DFT results

r2SCAN+rVV10 run on a shorted capacitor of wurtzite Al0.67Sc0.33N (0001) between Al(111) electrodes, 6 cation planes thick, ordered alloy with zigzag chains of the rarer cation, fcc Al strained to fit the film, abrupt single-domain model (remark: not checked against measurements) finished: mean bulk cation–anion polar displacement along the out-of-plane direction = 0.50 Å
a collision-limit estimate on r2SCAN-D4//PBE0-D3(BJ) run on gas-phase reaction TiF4(SMe2) → TiF4 + Me2S (remark: not checked against measurements) finished: log10 of an upper bound on the high-pressure rate constant in s⁻¹ at 200 °C = 11.4, log10 of an upper bound on the high-pressure rate constant in s⁻¹ at 300 °C = 12.4
r2SCAN+rVV10 run on ZrO2 (polar orthorhombic, No. 29) doped with Ta on 12.5% of cation sites and N on 6.25% of anion sites, stress-free, one quasi-random Zr28Ta4O60N4 cell, uniform polarization reversal through the tetragonal structure finished: volume per cation at the transition state = 33.75 Å^3, calculated VBM–CBM gap (at the transition state) = 3.78 eV
r2SCAN with HSE06 band edges run on zinc-blende SiC, palladium dopant on a carbon site, in the growth that favours it most, with chemical potentials relative to the elements of -1.02 eV for Pd and -0.59 eV for C (remark: not converged with the cell's size; the defect may not keep this charge in a larger cell; not checked against measurements) finished: ΔEf(q = -1) with the Fermi energy at the VBM = 8.69 eV
CCSD(T)//ωB97X-D3(BJ) run on the gas-phase dissociative ionization e⁻ + BCl2(NMe2) → BCl2⁺ + NMe2 + 2 e⁻ (remark: not checked against measurements) finished: 0 K thermochemical threshold energy = 12.74 eV
RPBE//rev-vdW-DF2 run on reaction MoI4(g) + 1/2 Si2H6(g) → Mo(s) + SiI4(g) + 3/2 H2(g) (remark: this method missed its lab check, putting depositions too far uphill) finished: reaction energy (electronic) = -1.25 eV, ΔG at 200 °C with each gas at 1 bar = -1.61 eV, ΔG at 300 °C with each gas at 1 bar = -1.67 eV, ΔG at 400 °C with each gas at 1 bar = -1.73 eV
r2SCAN+rVV10//rev-vdW-DF2 run on reaction Mo(NH2)Cp2* → MoCp2* + NH2* on Mo/N-terminated β-Mo2N(001) (remark: this method puts whole depositions too far uphill) finished: reaction energy with each species adsorbed separately = -0.33 eV
r2SCAN+rVV10 run on a free-standing (011) film of 8 cation layers cut from monoclinic (P21/c) ZrO2, with 2 H2O taken up on each face per 38 Å² cell (remark: not checked against measurements) finished: in-plane surface stress τ in the direction of the 5.13 Å cell vector (positive in tension) = -1.29 N/m, tension-positive surface stress at right angles to the cell's 5.13 Å side = -0.02 N/m, magnitude of the surface shear stress along the 5.13 Å cell edge = 0.66 N/m